Calculated properties

Calculations on an O atom (in C5H13AlO; bonded to C and Al, and to Si of the surface) of reacted AlMe2(OiPr) (inserted into a surface Si-O bond) on dried amorphous SiO2, with strained, exposed Si and 1.4 free OH per nm² (coverage 0.69 per nm²) with HSE06 ΔSCF on r2SCAN+rVV10 geometries (remark: its lab check passed, but had no case like this; one small patch, and a learned potential made the glass; the surface is metastable, as it has a lower form; other products may be lower) yield an EB(O 1s) (adsorbate-free surface E_vac = 0, calibrated to one experimental line) of 539.22 eV and an O 1s binding energy shift relative to the substrate peak of 1.06 eV.
With HSE06 ΔSCF on r2SCAN+rVV10 geometries, we obtain for an O atom (bonded to 2 Si of the surface) of reacted O3 (split into O (on Si) and O2 (on N and Si)) on bare (0001) face of beta-Si3N4 (coverage 0.67 per nm²) (remark: its lab check passed, but had no case like this; the surface is metastable, as it has a lower form; other products may be lower) an EB(O 1s) (adsorbate-free surface E_vac = 0, calibrated to one experimental line) of 537.25 eV.